{"compound": "BiTe2O5F", "space_group": "P2_1", "method": "r2SCAN+D4", "volume [Å³/atom]": 15.5}
{"compound": "ThGeO4", "space_group": "I4_1/a", "method": "r2SCAN+rVV10", "highest vibration at Γ, without the longitudinal shift [cm⁻¹]": 779, "strongest Raman line between 120 and 400 cm⁻¹ [cm⁻¹]": 330, "scattering efficiency of the strongest Raman line between 120 and 400 cm⁻¹ [10⁻⁹ per cm and steradian]": 96.0, "scattering efficiency of all the Raman lines between 120 and 400 cm⁻¹, longitudinal ones aside [10⁻⁹ per cm and steradian]": 190.9, "share of the strongest Raman line between 120 and 400 cm⁻¹ in the spectrum's area [%]": 21}
{"compound": "CaLa2O3Te", "space_group": "C2/m", "method": "r2SCAN", "density [g/cm³]": 5.69, "cohesive energy [eV/atom]": 6.18}
{"compound": "Cs2BaCeO4", "space_group": "C2/m", "method": "r2SCAN", "calculated least direct gap [eV]": 2.40}
{"compound": "HgZn(SCN)4", "space_group": "I-4", "method": "r2SCAN", "static permittivity": 5.4}
{"compound": "LiPtTe", "space_group": "F-43m", "method": "anisotropic Eliashberg theory in r2SCAN", "superconducting temperature by anisotropic Eliashberg theory in r2SCAN [K]": 2.1}
{"compound": "Cu3Te2Se", "space_group": "Pmmn", "method": "r2SCAN+rVV10", "volume [Å³/atom]": 21.2}
{"compound": "RbLuO2", "space_group": "R-3m", "method": "r2SCAN, of the electrons alone, at long wavelengths", "refractive index": 1.881, "birefringence": 0.102}